GLLB-SC run on PbMgSeTe [P63mc] (remark: doubtful) finished: mean electron mass = 0.38 electron masses